With r2SCAN+rVV10, we obtain for CTe2Y3 in C2/c a width of hyperbolic range of 0.25 eV and a mean interband ε2 from 800 to 2500 nm of 2.6. Calculations on Y2AuZn4Al3 in P-4m2 with DFT-r2SCAN yield a width of hyperbolic range of 0.00 eV and a mean interband ε2 from 800 to 2500 nm of 29. Calculations on OPtZr6 in P-1 with DFT-r2SCAN yield a width of hyperbolic range of 0.00 eV and a mean interband ε2 from 800 to 2500 nm of 41. Calculations on Al2CuZr2 in C2/m with DFT-r2SCAN yield a width of hyperbolic range of 0.00 eV and a mean interband ε2 from 800 to 2500 nm of 37. Calculations on AlAu2Hf2InPd2 in P-4m2 with DFT-r2SCAN yield a width of hyperbolic range of 0.00 eV and a mean interband ε2 from 800 to 2500 nm of 27. With DFT-r2SCAN, we obtain for LaRhPdSnSb in P4/nmm a width of hyperbolic range of 0.00 eV and a mean interband ε2 from 800 to 2500 nm of 25. With DFT-r2SCAN, we obtain for Sr2MgZn3Al4 in P-4m2 a width of hyperbolic range of 0.00 eV and a mean interband ε2 from 800 to 2500 nm of 20. Calculations on BaCaSn6 in P-6m2 with DFT-r2SCAN yield a width of hyperbolic range of 0.00 eV and a mean interband ε2 from 800 to 2500 nm of 34. Calculations on InSb3Sn2 in I4/mmm with r2SCAN+rVV10 yield a width of hyperbolic range of 0.00 eV and a mean interband ε2 from 800 to 2500 nm of 53. Calculations on Y4SiPTe2 in P2/m with r2SCAN+rVV10 yield a width of hyperbolic range of 0.12 eV and a mean interband ε2 from 800 to 2500 nm of 2.2. With DFT-r2SCAN, we obtain for GaRh2Y in P4/mmm a width of hyperbolic range of 0.00 eV and a mean interband ε2 from 800 to 2500 nm of 32. Calculations on Ag2Eu in Imma with DFT-r2SCAN yield a width of hyperbolic range of 0.00 eV and a mean interband ε2 from 800 to 2500 nm of 34.